Simulation summary

[PBEsol] Mg11Zn4ScS16 in I4/mmm: cell volume per atom = 17 Å³ per atom
[r2SCAN] Mg2Ga3IrO8 in R-3m: cell volume per atom = 11 Å³ per atom
[r2SCAN+rVV10] Ga2AlGe3As3O18 in P312: modulus of elasticity in shear = 128 GPa, E-modulus = 323 GPa
[r2SCAN+rVV10] orthorhombic Ca₃GeO₄(O₂) in Pnma: mass per unit volume = 3.56 g/cm^3, energy relative to competing phases = 37 meV per atom, cohesive energy of the solid = 5.39 eV/atom
[r2SCAN+U] cubic Ba₂FeTaO₆ in Fm-3m, (221) surface: γ_surf = 1.3 J/m2
[r2SCAN] trigonal LiTi₂Ta₆Nb₁₀C₁₅S₆ in P31m: modulus of elasticity in shear = 84 GPa, E-modulus = 207 GPa
[r2SCAN+rVV10] BaCuAs in P63/mmc: incompressibility = 60 GPa
[r2SCAN+rVV10] rhombohedral NaInTe₂ in R-3m: net magnetic moment μ = 0.0 μB per atom
[RPBE] orthorhombic MgV₁₀Cu₇ in Amm2, (001) surface (remark: on the MgCu side of (001), C nearest to Cu, O to Mg): RPBE energy barrier for dissociative chemisorption of CO₂(g) = 0.21 eV
[r2SCAN] KSc21B24Sb6N6 in P-62m: formation energy = -1.1 eV/atom
[r2SCAN] trigonal KZr₂Pt₃As₃ in P3m1: formation energy = -0.9 eV/atom
[r2SCAN] monoclinic Mn₂FeN₃ in C2/c, (130) surface: workfunction = 4.3 eV
[r2SCAN] monoclinic Pb₃O₄ in P2₁/c: electronic contribution to the dielectric constant from r2SCAN = 5.32
[HSE06] monoclinic ordered CuGa₀.₅Al₀.₅O₂ in Pc: net magnetic moment μ = 0.0 μB per atom
[r2SCAN] NiGeTe in P213: net magnetic moment μ = 0.0 μB per atom
[r2SCAN] ThPd5Ga2 in I4/mmm: incompressibility = 153 GPa
[r2SCAN] TaCu3Po3Se in Cm: mass per unit volume = 8.20 g/cm^3, energy relative to competing phases = 206 meV per atom, cohesive energy of the solid = 3.59 eV/atom
[r2SCAN] tetragonal Ti₃Ge in P4₂/n: formation energy = -0.5 eV/atom
[r2SCAN] orthorhombic TiGe in Pnma, (110) surface: γ_surf = 1.4 J/m2
[r2SCAN] cubic TiNb₃O₄ in Pm-3n, (100) surface, slab: large: meta-GGA (r2SCAN) adsorption energy for *H = -0.52 eV
[r2SCAN] tetragonal Cu₂S in P4₃2₁2: modulus of elasticity in shear = 32 GPa, E-modulus = 87 GPa
[r2SCAN] monoclinic TlV₈Se₁₄S₂ in Pm, (001) surface: meta-GGA (r2SCAN) adsorption energy for *H = -0.35 eV, OH adsorption energy (r2SCAN) = 0.81 eV
[r2SCAN] monoclinic Co₃Ir in C2/m: modulus of elasticity in shear = 69 GPa, E-modulus = 186 GPa
[r2SCAN] monoclinic RbZn₂VMoO₈ in P2₁/c: modulus of elasticity in shear = 11 GPa, E-modulus = 28 GPa